Zr4CN3 in C2/m, No. 12, (010) facet, 4.9 Å thin film | PET-OMat-S (machine-learned potential) | surface energy γ 2.71 J m-2
GaAl2As3 in I-4m2, (100) surface, 6.0 Å film | DFT (LDA) (remark: doubtful: it includes the strain energy of another functional's geometry) | surface energy γ 0.94 J m-2
C11b tungsten disilicide, (110) facet, 4.6 Å thin film | DFT-PBE | surface energy γ 2.22 J m-2
Au2InGa2 in P63/mmc, No. 194, (0001) facet, 12.8 Å thin film | SevenNet-l3i5 (machine-learned potential) | surface energy γ 0.58 J m-2
CrTi3ZrN5 in I4mm, No. 107, (110) facet, 8.6 Å thin film | SevenNet-l3i5 (machine-learned potential) | surface energy γ 1.11 J m-2
1T-nickel ditelluride in P-3m1, No. 164, (10-10) facet, 13.3 Å thin film | DFT-PBEsol | surface energy γ 0.63 J m-2
HfZrO4 in P21, (100) surface, 5.0 Å film | PET-OMat-S (machine-learned potential) | surface energy γ 1.47 J m-2
monoclinic aluminum niobate, (100) facet, 11.7 Å thin film | DFT-PBE | surface energy γ 1.34 J m-2